## formation of CH3O* and H* from CH3OH* on the Rh(211) slab with EtCp preadsorbed at a surface density of 1.7 nm⁻², supercell area of 1.78 nm²
RPBE//rev-vdW-DF2 results
remark: any barrier to entering the layer is left out
E_a,app (from the gas-phase reactant): 0.70 eV

## transfer of one hydrogen atom from CH3CH2OH* to the surface, leaving CH3CHOH*, on Ru(0001) initially covered with 1.9 Cp rings/nm², supercell area of 1.59 nm²
optB88-vdW//rev-vdW-DF2 results
remark: the same calculation in rev-vdW-DF2 missed its lab check on clean surfaces' barriers; any barrier to entering the layer is left out
E_a,app (from the gas-phase reactant): 0.08 eV

## reaction NiCp(NO)* → Ni(NO)* + (Cp)* on Si-terminated NiSi2(111) precovered with 7.8 H per nm², supercell area of 1.15 nm²
RPBE//rev-vdW-DF2 results
remark: the layer rearranges into a higher form than its reference, and a lower one may exist; the path may rise further; only an estimate, as no saddle converged
E_a,app (from the gas-phase reactant): 2.42 eV

## H-elimination step Mo((CH3)3CN)2(N(CH3)2)2* → Mo((CH3)3CN)2(CH3NCH2)(N(CH3)2)* + H* on an Mo(321) surface carrying 5.4 Si atoms nm⁻², supercell area of 1.67 nm²
RPBE//rev-vdW-DF2 results
E_a,app (from the gas-phase reactant): 1.74 eV